a shorted capacitor of polar (Pca21) Hf0.5Zr0.5O2 (001) between Ti-ended TiN(111) electrodes, 8 cation planes thick, ordered alloy, rock-salt TiN strained to fit the film, abrupt single-domain model, polarization counted from cubic fluorite, with 1/2 H added for each outermost cation at its top interface, polarized toward the top interface by RPBE on r2SCAN+rVV10 geometries (remark: not checked against measurements; the reference film became distorted at an interface; includes any change in the interface's reconstruction) -> hydrogenation energy of the interface relative to the stoichiometric one, referenced to H₂ at 0 K, uncorrected -0.59 eV per H added